Simulation summary

tetragonal Br₂Cl₄K₂Mn (I4/mmm), (101) facet, film thickness 22.6 Å
functional: vdW-DF-C09
computed bandgap: 0.90 eV

orthorhombic AsBa₄Br₅ (Immm), (100) facet, film thickness 4.9 Å
functional: PBEsol
computed bandgap: 1.78 eV

orthorhombic IrScY (Pnma), (001) facet, film thickness 8.6 Å
functional: HSEsol
computed bandgap: 0.00 eV

tetragonal Cu₂V (I4/mmm)
functional: HSE06
computed bandgap: 0.00 eV